Simulation summary

With PBEsol, we obtain for the (110) surface of TaWMoSi6 [I4mm] (9.1 Å film) a calculated band gap E_g of 0.0 eV.
Calculations on the (010) facet of Co6GaAl5 [Cmmm] (18.0 Å thick film) with PBEsol yield a calculated band gap E_g of 0.0 eV.
Calculations on BaSr3Au6 [Amm2] with LDA yield a calculated band gap E_g of 0.0 eV.
With HSE12, we obtain for the (100) surface of Cr8N [P42/mnm] (16.5 Å film) a calculated band gap E_g of 0.0 eV.
Experiment gives bulk Ga2O3 (β, C2/m) an optical gap of 4.55 eV (single crystal, (010) face, UV transmission). Calculations on the (010) facet of Rh2O3(II)-type Ga2O3 (7.5 Å thick film) with r²SCAN yield a calculated band gap E_g of 1.5 eV.
With r2SCAN+D3(BJ), we obtain for In2Ga2S3Se [Cm] a calculated band gap E_g of 1.4 eV.
With HSE06, we obtain for ZrAuIn [P63mc] a calculated band gap E_g of 0.0 eV.
Calculations on the (100) facet of SrMgAg [Pnma] (7.7 Å thick film) with HSE06 yield a calculated band gap E_g of 0.0 eV.
With LDA, we obtain for the (11-20) surface of CdZn4S2Te3 [R3m] (4.2 Å film) a calculated band gap E_g of 2.3 eV.
With PBEsol, we obtain for the (10-10) surface of Y3PtPd2In3 [P-62m] (13.1 Å film) a calculated band gap E_g of 0.0 eV.
Calculations on ScAgTe2 [P2/m] with vdW-DF3-opt1 yield a calculated band gap E_g of 0.3 eV.
Calculations on a 2D sheet of VSn2S5Se [Cm] (layer count 2) with MGGAC (remark: doubtful: so small a gap may close between the k-points) yield a calculated band gap E_g of 0.0 eV.
With r²SCAN, we obtain for the (010) facet of Ta3MoAs3P [Cm] (5.0 Å thick film) a calculated band gap E_g of 0.0 eV.
Calculations on LaGaSe2 [Cmcm] with r²SCAN yield a calculated band gap E_g of 0.0 eV.
Calculations on the (100) facet of InGa2As3 [C2] (12.3 Å thick film) with SG4 yield a calculated band gap E_g of 0.8 eV.
Calculations on the (001) facet of Rb2ZrCl2I4 [C2/m] (19.2 Å thick film) with MS0 yield a calculated band gap E_g of 2.4 eV.